Simulation summary

1. disordered RuO₂ layer on Ru(0001), with 3.8 OH per nm² (a model of ruthenium's native oxide), reaction O-H* + Ru(chd)(CO)3 → O-Ru(CO)3(chd·H)* (Ru(chd)(CO)3 = tricarbonyl(1,3-cyclohexadiene)ruthenium), at a gas pressure of 10 Pa, in a 1.57 nm² simulation cell: transition-state theory on r2SCAN+rVV10 (remark: this method missed its lab check on sticking probabilities; a lower, reacted state exists; one patch of a glass that a learned potential made; other bonds change too; with estimated vibrations) log10(A / s⁻¹) for the reaction from the adsorbed state at 250 °C 11.7, base-10 logarithm of the unimolecular rate constant from the adsorbed state in s⁻¹ at 250 °C 0.6
2. bare TiN(100) surface, reaction [C2H5S]* + Ru(tmm)(CO)3 → [C2H5S]Ru(tmm)(CO)2* + CO (Ru(tmm)(CO)3 = tricarbonyl(trimethylenemethane)ruthenium) at a full inhibitor layer of diethyl sulfide (bound by Et2S → C2H5S* + C2H5*; 2.2 per nm²), less one molecule per cell,, at a gas pressure of 10 Pa, in a 1.78 nm² simulation cell: transition-state theory on r2SCAN+rVV10 (remark: not checked against measurements; a spectator ligand has slipped on or left its metal; an unconfirmed saddle; the top may be a constrained point on the way into the layer; with estimated vibrations) log10(A / s⁻¹) for the reaction from the adsorbed state at 250 °C 13.1, base-10 logarithm of the unimolecular rate constant from the adsorbed state in s⁻¹ at 250 °C -2.8
3. bare Ru(0001) surface, reaction Rh(acac)3 → Rh(acac)2* + acac* (Rh(acac)3 = tris(acetylacetonato)rhodium), at a gas pressure of 10 Pa, in a 1.57 nm² simulation cell: transition-state theory on r2SCAN+rVV10 (remark: this method missed its lab check on sticking probabilities; crowded by its periodic images; from a constrained structure, not a true saddle; the adsorbed molecule has a nearly broken bond; with estimated vibrations) log10(A / s⁻¹) for the reaction from the adsorbed state at 250 °C 12.9, base-10 logarithm of the unimolecular rate constant from the adsorbed state in s⁻¹ at 250 °C 2.8
4. bare W(110) surface, reaction Zr(NMe2)4 → Zr(NMe2)3* + NMe2* (Zr(NMe2)4 = tetrakis(dimethylamido)zirconium) at a full inhibitor layer of butanethiol (bound by BuSH → C4H9S* + ½ H2; 6.1 per nm²), at a gas pressure of 10 Pa, in a 1.48 nm² simulation cell: transition-state theory on r2SCAN+rVV10 (remark: not checked against measurements; a surface atom is drawn up, over an unknown barrier; from a constrained structure, not a true saddle; with estimated vibrations) log10(A / s⁻¹) for the reaction from the adsorbed state at 250 °C 8.4, base-10 logarithm of the unimolecular rate constant from the adsorbed state in s⁻¹ at 250 °C -72.6
5. amorphous Al₂O₃ with 7.2 OH/nm², reaction O-H* + Ru(EtCp)(NC4H4) → O-Ru(NC4H4)* + EtCpH (Ru(EtCp)(NC4H4) = (ethylcyclopentadienyl)(pyrrolyl)ruthenium), at a gas pressure of 10 Pa, in a 1.11 nm² simulation cell: transition-state theory on r2SCAN+rVV10 (remark: this method missed its lab check on sticking probabilities; a lower path may exist; one patch of a glass that a learned potential made; the slab has a lower form) log10(A / s⁻¹) for the reaction from the adsorbed state at 250 °C 11.7, base-10 logarithm of the unimolecular rate constant from the adsorbed state in s⁻¹ at 250 °C -13.3
6. amorphous HfO₂ with 6.7 OH/nm², reaction Hf(NMe2)4 → HfC8H24N4(H)* (in which the surface's O-H bond parts, with what it took from the surface in brackets; Hf(NMe2)4 = tetrakis(dimethylamido)hafnium) at a full inhibitor layer of (dimethylamino)dimethyl(3,3,3-trifluoropropyl)silane (bound by SiMe2(C2H4CF3)(NMe2) + H* → SiC5H10F3* + C2H7N; 1.7 per nm²), less one molecule per cell,, at a gas pressure of 10 Pa, in a 1.19 nm² simulation cell: transition-state theory on r2SCAN+rVV10 (remark: not checked against measurements; one patch of a glass that a learned potential made; with estimated vibrations) log10(A / s⁻¹) for the reaction from the adsorbed state at 250 °C 9.9, base-10 logarithm of the unimolecular rate constant from the adsorbed state in s⁻¹ at 250 °C 8.3
7. bare Cu(111) surface, reaction [C8H20NSi]* + Ru(EtCp)2 → EtCp* + [C8H20NSi]Ru(EtCp)* (Ru(EtCp)2 = bis(ethylcyclopentadienyl)ruthenium) at a full inhibitor layer of butyl(dimethylamino)dimethylsilane (bound by SiMe2(nBu)(NMe2) → SiC8H20N* + ½ H2; 1.3 per nm²), less one molecule per cell,, at a gas pressure of 10 Pa, in a 1.48 nm² simulation cell: transition-state theory on r2SCAN+rVV10 (remark: not checked against measurements; from a constrained structure, not a true saddle; with estimated vibrations) log10(A / s⁻¹) for the reaction from the adsorbed state at 250 °C 13.9, base-10 logarithm of the unimolecular rate constant from the adsorbed state in s⁻¹ at 250 °C -31.6
8. methylated a-SiO₂ representing SiOCH, with surface densities of 2.8 nm⁻² for Si-CH₃ and 1.4 nm⁻² for OH, reaction O-H* + Si(nBu)(OH)3 → O-Si(nBu)(OH)2* + H2O (Si(nBu)(OH)3 = butyltrihydroxysilane), at a gas pressure of 10 Pa, in a 1.45 nm² simulation cell: transition-state theory on r2SCAN+rVV10 (remark: this method missed its lab check on sticking probabilities; one patch of a glass that a learned potential made; the slab may have a lower form) log10(A / s⁻¹) for the reaction from the adsorbed state at 250 °C 11.7, base-10 logarithm of the unimolecular rate constant from the adsorbed state in s⁻¹ at 250 °C -1.2